the reaction Ru(tmm)(CO)3* → Ru(tmm)(CO)2* + CO* on Ru(10-15) precovered with 8.9 CO per nm² (1.69 nm² cell, tmm: trimethylenemethane) was studied in optB88-vdW//rev-vdW-DF2 (remark: the same calculation in rev-vdW-DF2 missed its lab check on clean surfaces' barriers; the clean surface's value is doubtful), where its difference in gas-referenced transition-state energy between the covered and clean surfaces (covered − clean) equals 2.04 eV. Within optB88-vdW//rev-vdW-DF2, Mo(CH₂CHCHCH₂)₃* → Mo(CH₂CHCHCH₂)₂(CH₂CHCCH₂)* + H* on Mo(110) precovered with 1.7 CH₂CHCHCH₂/nm² (A = 1.75 nm²) (remark: the same calculation in rev-vdW-DF2 missed its lab check on clean surfaces' barriers; the clean surface was searched harder than the layer) is found to have a difference in gas-referenced transition-state energy between the covered and clean surfaces (covered − clean) of 2.35 eV.